DFT results

SnMgY in P63/mmc, hexagonal
functional: r2SCAN
mean atomic volume: 25.0 A^3/atom

CrTi2C3 in Immm, orthorhombic
functional: r2SCAN
highest magnetic moment on any atom: 1.68 μB
magnetic polarization J: 0.00 T
magnitude of the spin polarisation of the Fermi-level density of states: 0.0 %
E(lowest non-FM order) − E(FM): -48.4 meV per magnetic atom

Ga4CaAs4 in P-3m1, trigonal
functional: PBE
calculated bandgap: 0.00 eV

SnSi3S8 in P1, triclinic, start: r²SCAN
functional: GW (G₀W₀@r²SCAN)
calculated bandgap: 4.21 eV

La(OH)3·5H2O in Cm, monoclinic
functional: r²SCAN+rVV10
ΔH_f: -1.34 eV/atom

TlTeS2 in C2, monoclinic
functional: PBE
ρ: 5.76 g/cm3
ΔE vs. competing phases: 25 meV per atom
atomization energy per atom: 2.77 eV/atom

NiB2O4 (nickel metaborate) in C2, monoclinic
functional: r²SCAN+U
K_0: 196 GPa

V4AlLiO6 in C2, monoclinic
functional: r²SCAN+U
net spin moment: 0.00 μ_B/atom